With r²SCAN+rVV10, we obtain for GaSiTe<sub>3</sub> (No. 12) (remark: elastically unstable) an elastic stiffness constant C<sub>46</sub> of -4.7 GPa.
With r2SCAN, we obtain for Sr<sub>2</sub>Pt<sub>4</sub>ZnAs<sub>3</sub> (No. 115) an average Bader volume per Sr atom of 17.7 Å³, an average Bader volume per Pt atom of 23.2 Å³, an average Bader volume per Zn atom of 13.7 Å³ and an average Bader volume per As atom of 18.5 Å³.
With r²SCAN+rVV10, we obtain for Cs3Ag2PbBr9 (P-3m1) a spectral width of the hyperbolic regime of 0.00 eV and an interband ε<sub>2</sub> averaged over 800–2500 nm of 5.1.
With r²SCAN+rVV10, we obtain for K<sub>2</sub>UZr<sub>2</sub>Te<sub>6</sub> (No. 12) a Zr NQCC (absolute value) of 11.0 MHz and a highest ν<sub>NQR</sub>(Zr) of 3.30 MHz.